Calculated properties

| Crystal | Symmetry | Case | Functional | Remark | Result |
|---|---|---|---|---|---|
| BaAgSb | I41md | (100) surface, 9.4 Å film | r2SCAN | - | E_surf 0.8 J m⁻² |
| Heusler SnPd2Tb (1 1 0) | - | 9.5 Å film | PBEsol | - | calculated electronic band gap 0.0 eV |
| hexagonal Co4MoNb | P-6m2 | substitutional Zn on the Co site (site 2 of 3), 1 in 24 | PBEsol | doubtful: the cells may be in different spin or electronic states, so their differences needn't come from the stated change | D(E) averaged from about 0.4 eV below to about 0.4 eV above EF 1.509 states/eV per atom |
| monoclinic Mo4Se5Te3 | Cm | - | r²SCAN+D3(BJ) | - | formation energy per atom -0.6 eV/atom |
| monoclinic Ga4PAs3 | Pm | neutral P vacancy (site 1 of 2), 32-atom cell, from the pure elements | HSE06 | doubtful: it includes the strain energy of another functional's geometry | ΔEf 3.5 eV |
| hexagonal Zn6La2Ge3 (10-10) | P-62m | 13.2 Å film | r²SCAN+SOC | doubtful: it includes the strain energy of another functional's geometry | E_surf 1.1 J m⁻² |
| tetragonal Ba2AsH | P4/nmm | - | HSE06 | - | CBM effective mass 0.29 m_0 |
| rhombohedral AlGa2As3 | R3 | neutral Al vacancy (site 1 of 2), 48-atom cell, from the pure elements | HSE06 | doubtful: it includes the strain energy of another functional's geometry | ΔEf 4.8 eV |
| monoclinic SbNbO4 | C2/c | - | vdW-DF2 | doubtful: it includes the strain energy of another functional's geometry | formation energy per atom -2.3 eV/atom |
| Ca2Ni2Ge | - | (100) film, about 9 Å thick (on the ordered crystal's own axes), with Li for the outermost Ca | PBEsol | - | average nearest-neighbor distance ⟨dNN⟩ 2.466 Å; thickness between the outermost atoms 6.885 Å; substituent–host NN distance in the slab 2.674 Å |
| CaZn4Al2 | I4/mmm | (101) surface, 4.1 Å film | optB88-vdW | - | D(E) averaged from about 0.2 eV below to about 0.2 eV above EF 0.558 states/eV per atom |
| tetragonal VTi2Ge2 (1 0 1) | P4/mbm | 10.8 Å film | r2SCAN | - | calculated electronic band gap 0.0 eV |
| monoclinic Ga8P5Sb3 | Pm | neutral Ga vacancy (site 5 of 8), 32-atom cell | LDA | - | calculated energy of the lowest unoccupied state relative to the highest occupied state 0.000 eV |
| Y3CBi | P4/mbm | - | PBEsol | - | D(E) averaged from about 0.2 eV below to about 0.2 eV above EF 0.617 states/eV per atom |
| tetragonal GaRh6Mo | P4/mmm | - | r²SCAN+D3(BJ) | - | D(E) averaged from about 0.4 eV below to about 0.4 eV above EF 0.663 states/eV per atom |
| orthorhombic NdBr3 | Cmcm | - | rVV10 | - | maximum local spin moment 3.047 Bohr magnetons |
| hexagonal GaTe | P63/mmc | substitutional Rh on the Te site, 1 in 16 | r²SCAN+D3(BJ) | - | ΔE_sub 2.5 eV |
| orthorhombic PtCaGe | Imm2 | substitutional Al on the Pt site, 1 in 8 | PBEsol | - | D(E) averaged from about 0.4 eV below to about 0.4 eV above EF 0.316 states/eV per atom |
| tetragonal AlBaSiF | P4/nmm | neutral F vacancy, 32-atom cell, from the pure elements | r2SCAN | - | ΔEf 5.7 eV |
| tetragonal AgPd2Sc | P4/mmm | neutral Pd-on-Ag antisite defect, 32-atom cell | LDA | - | D(E) averaged from about 0.4 eV below to about 0.4 eV above EF 0.137 states/eV per atom |
| cubic CuPt7 | Fm-3m | substitutional Ni on the Cu site, 1 in 4 | PBEsol | doubtful | total spin moment ms of the cell 2.091 Bohr magnetons |
| orthorhombic SnSTe (1 1 0) | Imma | 8.3 Å film | HSE06 | - | IP 5.9 eV |
| orthorhombic TiSi (0 1 0) | Cmmm | 8.3 Å film | r2SCAN | - | average nearest-neighbor distance ⟨dNN⟩ 2.639 Å; film thickness (nucleus to nucleus) 6.183 Å; minimum atomic pair distance r_min 2.638 Å |
| hexagonal NbCaB4 (11-20) | P6/mmm | 7.7 Å film | LDA | - | D(E) averaged from about 0.2 eV below to about 0.2 eV above EF 0.408 states/eV per atom |